r2SCAN meta-GGA run on tetragonal WSi₂ [I4/mmm], C11b crystal, stretched equibiaxially in the (001) plane, thickness unconstrained finished: lowest normal-mode frequency of a small supercell at biaxial strain ε = 8% (centre-of-mass translations omitted, negative for an unstable mode) = 2.37 THz, lowest normal-mode frequency of a small supercell at biaxial strain ε = 12% (centre-of-mass translations omitted, negative for an unstable mode) = -0.45 THz